Computed values

According to DFT (r2SCAN), Ba6S4Se (space group #12) has a ΔE_mix vs. C2/m Ba6S5 and C2/m Ba6Se5 of 2.847 meV/atom.

At the DFT (r2SCAN) level, Ba6S2Se3 (space group #5) shows a ΔE_mix vs. C2/m Ba6S5 and C2/m Ba6Se5 of 4.176 meV/atom.